{"formula": "Cs2ZrO3", "sg": "Cmcm", "xc": "r2SCAN meta-GGA", "zz component of the Cs electric-field-gradient tensor in its principal axis system [×10²¹ V/m²]": -5.89, "ηQ(Cs)": 0.51, "magnitude of CQ(Cs) [MHz]": 0.489, "highest nuclear quadrupole resonance frequency of cesium [MHz]": 0.102, "zz component of the Zr electric-field-gradient tensor in its principal axis system [×10²¹ V/m²]": -6.20, "ηQ(Zr)": 1}
{"formula": "Mg2RhPd2Zn5", "sg": "P4/mbm", "xc": "r2SCAN meta-GGA", "zz component of the Mg electric-field-gradient tensor in its principal axis system [×10²¹ V/m²]": -2.45, "ηQ(Mg)": 0.79, "magnitude of CQ(Mg) [MHz]": 11.8, "highest nuclear quadrupole resonance frequency of magnesium [MHz]": 3.23, "zz component of the Rh electric-field-gradient tensor in its principal axis system [×10²¹ V/m²]": 2.14, "ηQ(Rh)": 0.00}
{"formula": "monoclinic Ag2ZrTe3", "sg": "No. 12", "xc": "r2SCAN+rVV10", "zz component of the Zr electric-field-gradient tensor in its principal axis system [×10²¹ V/m²]": -5.16, "ηQ(Zr)": 0.23, "magnitude of CQ(Zr) [MHz]": 21.9, "highest nuclear quadrupole resonance frequency of zirconium [MHz]": 6.51}
{"formula": "hexagonal Rb2PuSi3O9", "sg": "No. 176", "xc": "r2SCAN+U", "zz component of the Rb electric-field-gradient tensor in its principal axis system [×10²¹ V/m²]": 5.67, "ηQ(Rb)": 0.00, "magnitude of CQ(Rb) [MHz]": 18.3, "highest nuclear quadrupole resonance frequency of rubidium [MHz]": 9.15, "zz component of the Si electric-field-gradient tensor in its principal axis system [×10²¹ V/m²]": 3.21, "ηQ(Si)": 0.91}